Calculations on ordered Cd₀.₈Zn₀.₂S₀.₈Se₀.₂ (space group R3m) with HSE06 yield a theoretical band gap of 2.13 eV.
Calculations on ordered SrHf₀.₅Zr₀.₅O₃ (space group I4/m) with evGW0@r²SCAN yield a theoretical band gap of 6.05 eV.
With N12-SX, we obtain for SnHf₂STe₅ (space group Cm) a theoretical band gap of 0.00 eV.
Calculations on CoTi₅ (space group P4/mmm) with HSE06 yield a theoretical band gap of 0.00 eV.
Calculations on ZrS2 (space group R-3m) (+1.5% biaxial strain in the (0001) plane) with rev-vdW-DF2 yield a theoretical band gap of 0.70 eV. As measured, unstrained ZrS2 (1T, P-3m1) has a band gap of 1.68 eV.
Calculations on KInCl3 (space group R3) with r²SCAN yield a theoretical band gap of 2.49 eV.
With r²SCAN, we obtain for ZnY3N (space group Pm-3m) a theoretical band gap of 0.00 eV.
Calculations on TiNi5Al4 (space group P4/mmm) (on the lattice of ScNi5Al4) with HSE06 yield a theoretical band gap of 0.00 eV.
Calculations on ordered Mg₀.₅Zn₀.₅KF₃ (space group Fm3̄m) (at the lattice parameters of MgZnTl₂F₆) with GGA-PBEsol yield a theoretical band gap of 5.36 eV.
Calculations on zinc-blende ZnSe (space group F-43m) (+1.8% shear strain between [110] and [001]) with HSEsol yield a theoretical band gap of 2.22 eV. In experiments on unstrained ZnSe (F-43m), the band gap is 2.69 eV (bulk, UV-Vis absorption).
Calculations on Sn₂Ir₂Zn (space group P3̄m1) (at the lattice parameters of MgIr₂Sn₂) with HSE06 yield a theoretical band gap of 0.00 eV.
Calculations on CdS (space group P6₃mc) with optB88-vdW yield a theoretical band gap of 1.01 eV. As measured, CdS (zincblende, F-43m) has a band gap of 2.4 eV (300 K, direct).
With SCAN0, we obtain for AlGaInSb₂As (space group Cc) a theoretical band gap of 1.81 eV.
With HSE06, we obtain for InRhTi₄ (space group P4/mmm) (remark: doubtful: it relaxed to a cell whose proportions differ from the given one's by over 8%) a theoretical band gap of 0.00 eV.
Calculations on Ag₂BaSe₂ (space group I4₁/amd) with GLLB-SC yield a theoretical band gap of 3.30 eV.
Calculations on TiSrBaSe₄ (space group P2₁/m) with WC yield a theoretical band gap of 1.73 eV.
With HSE06, we obtain for Mg3Zn2Sn (space group P4/mmm) a theoretical band gap of 0.00 eV.
Calculations on Zn₃Ni₃Ge (space group R3̄m) with HISS yield a theoretical band gap of 0.00 eV.
Calculations on Au4BrCl3 (space group Amm2) with HSE06 yield a theoretical band gap of 1.77 eV.
With HSE06+D3, we obtain for Al₂Ca₂Se₅ (space group P3̄m1) ((0001) plane strained biaxially by +1.5%) a theoretical band gap of 1.59 eV.
With r²SCAN, we obtain for rock-salt InSe (space group Fm3̄m) (uniaxial [001] strain of +2%) a theoretical band gap of 0.00 eV. Experimentally, unstrained InSe (phase not stated) has a band gap of 1.3 eV (298 K, direct, bulk).
With HSE06, we obtain for La₂TeSeH₂ (space group P6̄m2) a theoretical band gap of 2.50 eV.
Calculations on NbPt (space group Pmma) with HSE06 yield a theoretical band gap of 0.00 eV. In experiments on NbPt (phase not stated), the band gap is 0 eV (a metal, no gap).
With r²SCAN, we obtain for AlMoFe (space group P3̄m1) (remark: not the ground state) a theoretical band gap of 0.00 eV.
With HSE06, we obtain for Sr₂Ge (space group Fm3̄m) a theoretical band gap of 0.77 eV.
With r²SCAN+D3(BJ)-ATM+SOC, we obtain for YCdRbF₆ (space group P312) a theoretical band gap of 5.87 eV.
Calculations on tetragonal GaAgS₂ ((110) plane strained biaxially by -1.5%) with DD-r²SCANH yield a theoretical band gap of 2.65 eV. Experiment gives unstrained GaAgS2 (I-42d) a band gap of 2.75 eV (298 K).
Calculations on HfMo3CN3 (space group Amm2) with r²SCAN yield a theoretical band gap of 0.00 eV.
Calculations on BaCuAgGeS3Se (space group P1) with HSE06 yield a theoretical band gap of 2.01 eV.
With HISS, we obtain for AlCo₂La₂ (space group Immm) a theoretical band gap of 0.00 eV.
Calculations on CuCN (space group R3m) (at the lattice parameters of AgCN) with r²SCAN+D3(BJ)-ATM (remark: doubtful: it relaxed to a cell whose proportions differ from the given one's by over 8%) yield a theoretical band gap of 2.77 eV.
With GGA-PBEsol, we obtain for 2H-NiBaO₃ ((101̄0) plane strained biaxially by -1.5%) a theoretical band gap of 1.04 eV.